{"compound": "lutetium iodide", "space_group": "No. 167", "method": "DFT (r2SCAN)", "formation energy per atom [eV atom⁻¹]": -1.48, "expt.": "LuI3 (R-3): formation enthalpy = -548 kJ/mol (298 K)"}
{"compound": "WN₂H", "space_group": "No. 156", "method": "rev-vdW-DF2", "net magnetization [μB/atom]": 0.00}
{"compound": "BHSe", "space_group": "No. 58", "method": "HSE06+D3", "net magnetization [μB/atom]": 0.00}
{"compound": "Mg₉GaO₈", "space_group": "No. 164", "method": "r²SCAN, for the best-conducting or the mean polarisation", "lowest plasmon energy (best-conducting or mean polarization) [eV]": 2.41}
{"compound": "NiZr(BO₃)₂", "space_group": "No. 148", "method": "DFT (r2SCAN)", "r2SCAN full-QHA average linear CTE at room temperature [ppm/K]": 5.8, "degree of cancellation of the positive thermal expansivity contribution by negative-γ phonon modes at room temperature (r2SCAN meta-GGA) [%]": 1}
{"compound": "CoSi₃", "space_group": "No. 164", "method": "DFT (r2SCAN)", "bulk modulus [GPa]": 149}
{"compound": "Cs₄HgCdSn₂", "space_group": "No. 51", "method": "r²SCAN+rVV10", "density [g/cm^3]": 5.02, "formation energy with respect to competing phases [meV atom⁻¹]": 0, "E_coh [eV atom⁻¹]": 1.85}
{"compound": "Si₂OS₃", "space_group": "No. 5", "method": "r²SCAN+D4", "calculated min. direct gap [eV]": 3.78}